Relaxed structures from a DFT study of interstitial H near the interface of HfO2/SiO2 on Si(110)

They can include metastable forms and reference structures, such as a clean host or a free molecule. Learned potentials proposed many of the starting structures, and made any amorphous part.

A periodic cell (H9Hf68O260Si244, charge -1), relaxed in HSE06:
581
Lattice="10.8885 11.549 0 -10.8885 11.549 0 -0.6497 0.8591 35.8661" pbc="T T T"
Si 2.402 5.858 0.191
Si 2.399 17.407 0.19
Si -2.87 5.999 0.297
Si 1.174 7.91 0.335
Si -4.177 7.976 0.276
Si 6.716 7.976 0.276
Si -8.343 9.863 0.258
Si 2.546 9.86 0.259
Si -2.985 10.039 0.349
Si 7.906 10.04 0.346
Si -2.868 17.547 0.305
Si 1.174 19.459 0.332
Si -4.124 15.511 0.372
Si 6.763 15.511 0.363
Si -4.388 11.931 0.535
Si 6.502 11.931 0.529
Si -2.78 13.598 0.534
Si 8.111 13.599 0.52
Si -8.296 13.687 0.482
Si 2.592 13.686 0.48
Si 1.115 3.943 0.552
Si -9.654 11.777 0.569
Si 1.236 11.775 0.571
Si 1.114 15.491 0.555
Si 3.929 5.965 2.094
Si 3.927 17.514 2.091
Si -5.585 7.91 2.194
Si 5.308 7.908 2.194
Si -7.003 9.8 2.233
Si 3.889 9.798 2.229
Si -1.55 5.976 2.283
Si -0.17 7.915 2.293
Si -1.559 9.854 2.276
Si -5.539 15.616 2.287
Si 5.352 15.619 2.281
Si -1.549 17.53 2.291
Si -0.169 19.47 2.293
Si -1.558 21.408 2.274
Si -1.45 2.098 2.417
Si -5.71 11.756 2.409
Si 5.183 11.753 2.405
Si -1.448 13.647 2.433
Si -6.961 13.727 2.394
Si 3.935 13.727 2.386
Si -0.118 0.174 2.46
Si -0.191 4.054 2.454
Si -0.121 11.72 2.459
Si -0.193 15.606 2.458
Si 2.591 5.987 4.121
Si 2.586 17.542 4.117
Si -2.881 5.993 4.214
Si -4.266 7.89 4.165
Si 1.187 7.889 4.214
Si 6.623 7.899 4.167
Si -8.323 9.799 4.207
Si -2.895 9.809 4.215
Si 2.563 9.79 4.199
Si 7.997 9.813 4.214
Si -4.249 11.735 4.248
Si 6.645 11.74 4.239
Si -4.229 15.621 4.236
Si 6.665 15.615 4.226
Si -2.882 17.546 4.22
Si 1.187 19.445 4.215
Si 1.2 4.095 4.319
Si -9.65 11.736 4.323
Si 1.249 11.734 4.311
Si -8.354 13.71 4.282
Si -2.905 13.669 4.266
Si 2.543 13.707 4.273
Si 7.997 13.668 4.257
Si 1.209 15.639 4.314
Si -1.526 5.99 6.139
Si 3.921 5.986 6.095
Si -5.601 7.886 6.097
Si 5.285 7.893 6.098
Si -6.942 9.805 6.126
Si -1.527 9.811 6.145
Si 3.931 9.809 6.121
Si -5.614 11.75 6.149
Si 5.272 11.739 6.136
Si -5.608 15.611 6.138
Si 5.281 15.618 6.127
Si -1.526 17.537 6.145
Si 3.912 17.53 6.089
Si -1.527 21.363 6.146
Si -1.527 2.136 6.197
Si -0.171 4.071 6.231
Si -0.148 7.895 6.156
Si -0.167 11.743 6.164
Si 10.713 11.75 6.18
Si -6.962 13.686 6.17
Si -1.52 13.679 6.182
Si 3.939 13.685 6.156
Si -0.165 15.617 6.224
Si -0.149 19.444 6.156
Si -2.895 5.976 8.045
Si -4.273 7.883 8.031
Si 6.612 7.893 8.031
Si -9.657 11.73 8.037
Si 1.233 11.746 8.028
Si -2.902 17.532 8.044
Si 1.197 4.052 8.15
Si 2.581 5.958 8.056
Si 1.239 7.902 8.059
Si -8.295 9.82 8.053
Si -2.914 9.808 8.061
Si 2.587 9.824 8.065
Si 7.974 9.812 8.063
Si 6.604 11.743 8.059
Si -4.258 11.752 8.064
Si -8.332 13.68 8.082
Si -2.891 13.68 8.106
Si 2.581 13.68 8.074
Si 7.937 13.673 8.064
Si -4.253 15.602 8.062
Si 1.215 15.597 8.14
Si 6.616 15.606 8.058
Si 2.583 17.511 8.065
Si 1.238 19.45 8.06
H -0.355 2.22 8.284
Si -1.263 2.144 9.693
Si -1.474 6.023 9.915
Si -0.187 11.735 9.864
Si -1.47 17.537 9.901
Si -0.167 23.208 9.877
Si 3.913 5.936 10.024
Si -5.64 7.885 9.952
Si -0.135 7.933 9.96
Si 5.248 7.886 9.953
Si -6.979 9.822 10.024
Si -1.531 9.827 9.966
Si 3.915 9.829 10.031
Si -5.626 11.753 9.973
Si 5.277 11.75 9.989
Si -6.997 13.688 10.018
Si -1.482 13.673 10.011
Si 3.904 13.685 10.02
Si -5.586 15.579 10.002
Si 5.319 15.577 10.018
Si 3.921 17.475 10.031
Si -0.135 19.452 9.962
Si -1.54 21.337 9.98
Si -0.126 4.142 10.102
Si -0.158 15.616 10.069
Si 1.129 11.734 11.747
Si -2.813 5.989 11.792
Si -4.185 7.874 11.776
Si 6.702 7.883 11.778
Si -9.768 11.725 11.764
Si -4.22 11.767 11.842
Si 6.725 11.817 11.831
Si -8.526 13.718 11.845
Si 2.379 13.716 11.848
Si 6.9 15.524 11.79
Si -4.034 15.575 11.795
Si -2.803 17.55 11.787
Si 1.245 7.868 11.87
Si -2.858 9.823 11.923
Si 8.024 9.83 11.93
Si 8.245 13.602 11.863
Si 1.246 19.412 11.873
Si 2.549 5.943 11.986
Si -8.37 9.842 11.963
Si 2.521 9.842 11.961
Si -2.787 13.607 11.97
Si 2.551 17.487 11.984
Si 1.038 15.615 12.12
Si 1.039 4.08 12.151
Si 5.404 15.641 13.506
Si -5.514 15.651 13.52
Si -5.736 11.981 13.592
Si 5.187 11.986 13.569
Si -7.051 13.892 13.586
Si 3.86 13.888 13.584
Si -5.506 8.005 13.671
Si 5.38 8.007 13.674
Si -6.792 9.917 13.73
Si 4.109 9.935 13.721
Si -0.137 11.706 13.687
Si -0.149 23.278 13.696
Si -1.606 5.981 13.786
Si 4.075 6.008 13.793
Si -0.086 7.774 13.769
Si -1.404 9.682 13.819
Si -1.607 17.542 13.787
Si 4.091 17.541 13.784
Si -0.085 19.335 13.771
Si -1.403 21.243 13.821
Si -1.713 1.899 14.067
Si -0.453 3.97 14.135
Si -1.669 13.444 14.095
Si -0.447 15.537 14.131
O -9.676 11.867 14.678
O 1.219 11.854 14.669
H -5.014 12.228 14.842
H 5.879 12.226 14.836
H -2.587 6.199 14.887
H -2.594 17.746 14.883
O -4.544 8.333 14.964
O 6.342 8.336 14.966
O -7.588 14.328 15.12
O 3.318 14.321 15.117
O 0.818 7.796 15.178
O -5.251 15.507 15.191
O 5.656 15.5 15.181
O 0.819 19.347 15.181
O 3.513 5.474 15.284
O -2.145 9.336 15.262
O 3.53 17.015 15.277
O -2.146 20.886 15.262
O -7.043 9.713 15.36
O 3.857 9.736 15.353
O -2.637 13.024 15.394
O 8.248 13.025 15.405
O 0.234 15.774 15.647
O 0.228 4.213 15.654
Si -6.775 15.58 15.83
Si 4.134 15.573 15.824
Si -3.617 9.231 15.921
Si 7.271 9.234 15.923
O -4.038 10.791 16.113
O 6.847 10.791 16.12
Si -9.652 11.53 16.239
Si 1.241 11.526 16.235
O 0.419 10.143 16.382
O 0.417 21.694 16.384
Si 0.918 8.615 16.553
Si -3.267 12.135 16.616
Si 7.619 12.137 16.619
Si 0.912 20.166 16.557
Si -7.458 9.905 16.882
Si 3.438 9.911 16.876
O -8.208 11.341 16.929
O 2.68 11.343 16.932
O -10.394 12.683 17.029
O 0.497 12.687 17.012
Si -0.146 4.489 17.184
O 2.418 8.672 17.158
Si -0.143 16.043 17.18
O 2.407 20.221 17.175
O -3.696 8.499 17.347
O 7.194 8.496 17.347
O -1.497 5.375 17.354
O -6.837 15.468 17.423
O 4.066 15.466 17.418
O -1.498 16.924 17.35
O -4.346 12.968 17.521
O 6.54 12.967 17.529
O -2.1 11.654 17.637
O 8.783 11.651 17.645
O -0.041 8.019 17.682
O -0.053 19.569 17.68
O -0.479 3.161 18.04
O 1.041 5.244 17.992
O -0.475 14.711 18.026
O 1.042 16.797 17.988
O -6.378 9.914 18.089
O 4.513 9.916 18.088
Si 0.471 1.927 18.403
Si 0.476 13.477 18.392
O -3.837 5.889 18.647
O -3.839 17.436 18.643
Si -2.248 5.756 18.707
Si -2.25 17.303 18.704
O -8.959 13.862 19.009
O 1.933 13.865 18.999
Si -4.367 13.354 19.1
Si 6.524 13.354 19.106
O -1.905 7.332 19.155
Hf -4.031 7.943 19.169
Si -0.404 8.001 19.23
O -1.908 18.877 19.157
Hf -4.032 19.491 19.168
Si -0.408 19.548 19.23
O -3.582 14.72 19.34
O 7.311 14.719 19.347
Hf -7.238 15.264 19.332
Hf 3.656 15.266 19.326
Hf -1.762 11.136 19.485
Hf 9.124 11.135 19.49
Si 1.238 5.536 19.592
Si -6.663 9.488 19.645
Si 4.225 9.488 19.643
O -0.104 12.568 19.638
Si 1.239 17.085 19.59
O -0.108 1.019 19.651
O -6.111 7.913 19.665
O 4.776 7.914 19.663
O -5.874 13.607 19.744
O 5.016 13.61 19.748
O 2.824 5.566 19.821
O 2.825 17.113 19.816
O -3.165 9.627 19.88
O 7.719 9.625 19.883
O 0.581 6.977 19.987
O -0.509 9.439 19.964
O -3.618 12.169 19.964
O 7.27 12.168 19.973
O 0.582 18.526 19.984
O -0.512 20.985 19.967
O -1.896 4.993 20.091
O -8.15 9.803 20.133
O 2.736 9.802 20.128
O -1.898 16.539 20.087
O 0.569 4.368 20.479
O 0.567 15.918 20.475
O -5.875 16.335 20.497
O 5.016 16.338 20.496
Hf -3.897 4.559 20.721
O -5.648 10.136 20.718
O 5.236 10.136 20.721
Hf -3.899 16.107 20.718
O -4.191 6.728 21.013
O -4.195 18.273 21.011
Hf -9.276 13.014 21.066
Hf 1.613 13.017 21.06
O -7.886 14.497 21.124
O 3.002 14.5 21.118
Hf 4.486 6.646 21.409
Hf 4.491 18.197 21.413
O -1.851 11.293 21.527
O 9.036 11.287 21.533
Hf -3.971 10.768 21.59
Hf 6.914 10.765 21.593
O -7.715 12.032 21.794
O 3.173 12.034 21.788
Hf -0.796 4.66 21.924
Hf -0.797 16.218 21.921
O 3.089 7.97 22.022
O -10.165 11.202 21.988
O 0.723 11.204 21.983
Hf -6.296 13.652 21.969
Hf 4.591 13.655 21.966
O 3.093 19.52 22.025
O -1.346 7.46 22.104
Hf -8.404 10 22.139
Hf 2.485 10.001 22.134
O -4.501 14.615 22.059
O 6.387 14.618 22.063
O -1.349 19 22.102
Hf -0.897 9.441 22.229
Hf -0.9 20.984 22.232
O -2.815 5.034 22.518
O -2.819 16.581 22.517
O -3.099 9.219 22.596
O -5.231 12.007 22.624
O 5.657 12.011 22.623
O -3.099 20.763 22.598
O -1.447 2.882 22.703
O -1.443 14.439 22.701
O 1.01 2.162 22.818
O 3.396 5.582 22.788
Hf -3.156 7.129 22.809
O 1.012 13.71 22.814
O 3.399 17.131 22.788
Hf -3.161 18.674 22.808
O 0.948 8.787 22.939
O 0.947 20.332 22.938
O 0.512 5.557 22.986
O 0.517 17.105 22.984
O -5.284 7.398 23.103
O 5.601 7.398 23.1
Hf -0.751 12.434 23.231
Hf 10.137 12.428 23.234
Hf 1.779 6.981 23.445
Hf 1.782 18.529 23.446
O -7.133 14.442 23.714
O 3.755 14.444 23.712
Hf -3.315 14.456 23.748
O -7.108 10.019 23.76
O 3.779 10.021 23.756
Hf 7.571 14.451 23.752
O -1.093 10.501 23.891
O -2.658 12.531 23.876
O 8.23 12.524 23.883
O -1.092 22.044 23.893
O -4.917 16.232 24.452
O 5.973 16.23 24.456
Hf -6.881 16.388 24.523
Hf 4.009 16.389 24.525
Hf -6.014 8.49 24.619
Hf 4.872 8.491 24.616
O -4.614 10.124 24.632
O 6.272 10.125 24.63
Hf -5.926 11.677 24.572
Hf 4.958 11.677 24.569
Hf -8.98 13.846 24.731
Hf 1.907 13.85 24.728
O -2.561 18.258 24.749
O -2.562 6.711 24.751
O 3.327 7.112 24.83
O -4.838 13.417 24.803
O 6.05 13.415 24.807
O 3.33 18.66 24.832
O -10.691 12.703 25.005
O 0.194 12.709 25.004
O 2.086 4.278 25.262
O -7.762 12.328 25.254
O 3.122 12.33 25.25
O 2.088 15.829 25.263
O 0.686 6.802 25.359
Hf -2.617 10.535 25.403
Hf 8.269 10.536 25.404
O 0.688 18.352 25.359
O -2.945 3.515 25.65
O -2.946 15.067 25.648
Hf -3.747 5.442 26.015
O -5.028 7.084 26
O -1.216 9.189 25.982
Hf -3.749 16.993 26.012
O -5.03 18.635 25.997
O -1.224 20.735 25.984
Hf -1.095 7.318 26.114
Hf -1.095 18.865 26.113
O -1.99 12.017 26.464
O 8.903 12.016 26.466
O 3.891 5.411 26.649
O -6.389 9.227 26.593
O 4.494 9.226 26.588
O -5.649 11.805 26.634
O 5.23 11.803 26.631
Hf -4.452 13.894 26.744
Hf 6.437 13.891 26.748
O 3.893 16.961 26.652
Hf 1.753 5.676 26.798
Hf 1.754 17.226 26.8
O -9.288 13.604 26.883
O 1.598 13.606 26.881
Hf -10.984 12.075 27.047
Hf -0.099 12.077 27.044
O -3.533 9.867 27.079
O 7.351 9.874 27.08
O -6.483 14.113 27.209
O 4.407 14.112 27.212
O -2.308 6.13 27.326
O -2.31 17.68 27.326
O -9.155 10.836 27.373
O 1.729 10.838 27.37
Hf -7.642 12.352 27.41
Hf 3.243 12.353 27.408
O -4.661 15.822 27.411
O 6.231 15.818 27.415
Hf -6.435 7.338 27.46
Hf 4.45 7.337 27.456
O 0.144 4.682 27.572
O 2.436 7.541 27.604
O 0.144 16.231 27.571
O 2.44 19.09 27.605
Hf -5.183 10.209 27.913
Hf 5.697 10.211 27.91
O -0.137 7.426 27.981
O -0.134 18.972 27.98
Hf 1.113 9.042 28.27
Hf 1.115 20.589 28.272
Hf -6.491 15.738 28.428
Hf 4.397 15.739 28.428
O -0.425 1.768 28.474
O 2.458 4.557 28.47
O -0.496 10.462 28.483
O 6.836 13.146 28.502
O -4.055 13.169 28.507
O -0.427 13.317 28.473
O 2.457 16.107 28.471
O -0.494 22.009 28.485
Hf 1.036 3.053 28.701
Hf 1.034 14.602 28.699
O -5.553 8.506 28.935
O 5.328 8.507 28.93
Hf -1.121 5.681 28.983
O -6.606 11.44 29.012
O 4.276 11.439 29.011
Hf -1.123 17.228 28.982
O -5.99 17.617 29.027
O 4.901 17.616 29.03
O -8.26 13.385 29.265
O 2.626 13.386 29.264
O -2.635 4.629 29.732
O -2.836 11.296 29.681
O 8.064 11.291 29.7
O -2.635 16.174 29.731
Si -1.366 10.654 29.848
Si -1.352 22.205 29.856
Si -3.575 12.706 29.965
Si 7.315 12.699 29.966
O 0.19 4.347 30.134
O 1.742 8.96 30.072
O 0.19 15.895 30.133
O 1.746 20.507 30.074
O -6.212 14.848 30.326
O 4.677 14.846 30.324
O -1.646 9.189 30.365
O -1.613 20.741 30.387
O -1.165 6.753 30.643
Hf -5.531 7.229 30.637
Hf 5.358 7.233 30.632
Hf -6.788 12.692 30.59
Hf 4.099 12.692 30.589
O -2.556 13.747 30.631
O 8.327 13.75 30.627
O -1.169 18.298 30.643
O -0.46 11.504 30.872
O -4.863 12.46 30.897
O 6.024 12.455 30.895
O -0.436 23.062 30.867
O -3.669 7.581 31.028
O -3.667 19.147 31.008
Si -2.72 3.749 31.073
Si -2.718 15.295 31.073
Si -2.106 7.917 31.216
Si -2.104 19.466 31.217
O -6.9 8.397 31.382
O 3.987 8.398 31.378
Si 2.395 8.491 31.495
Si 2.396 20.04 31.497
O 0.425 13.874 31.645
O 0.432 2.33 31.651
Si 0.05 3.909 31.708
Si 0.05 15.455 31.706
Si -5.696 15.601 31.723
Si 5.19 15.599 31.722
O 4.837 17.147 31.702
O -6.042 17.151 31.702
O 1.791 7.051 31.915
O -4.1 15.452 31.881
O 6.786 15.456 31.88
O 1.791 18.599 31.917
O -1.501 4.088 32.107
O -7.588 11.782 32.129
O 3.295 11.783 32.127
Si -11.098 12.459 32.138
Si -0.22 12.457 32.136
O -1.5 15.638 32.108
O 1.101 4.673 32.661
O 1.994 9.524 32.655
O 1.103 16.218 32.659
O 1.995 21.074 32.656
O -1.906 8.327 32.766
O -6.459 14.67 32.83
O 4.426 14.665 32.826
O -1.922 19.858 32.773
O -1.602 12.665 32.941
O 9.292 12.657 32.935
Si -8.6 11.033 33.144
Si 2.283 11.033 33.142
O -10.014 11.801 33.116
O 0.867 11.796 33.11
Si 1.285 6.207 33.187
Si 1.286 17.752 33.186
O -0.185 6.626 33.671
O -0.185 18.169 33.671
Si -1.312 7.68 34.098
Si -1.313 19.219 34.102
O 2.269 6.423 34.475
Si -1.922 12.702 34.518
Si 8.966 12.701 34.511
Si -6.524 14.62 34.462
Si 4.36 14.616 34.458
O 2.268 17.967 34.476
O -8.138 10.932 34.704
O 2.744 10.935 34.702
O -2.471 6.89 34.895
H -5.722 8.805 34.947
H 5.17 8.8 34.947
O -2.712 11.337 34.907
O 8.18 11.334 34.904
O -2.734 14.043 34.939
O 8.146 14.041 34.92
O -8.065 14.626 34.944
O 2.819 14.624 34.939
O -2.463 18.427 34.909
O -0.628 8.83 35.005
O 5.042 13.248 35.005
O -5.841 13.251 35.009
O -5.76 15.966 34.962
O 5.123 15.964 34.956
O -0.628 20.375 35.002
O -0.506 1.256 35.24
O -0.502 12.796 35.239
H -0.472 4.63 35.274
H -0.478 16.175 35.282
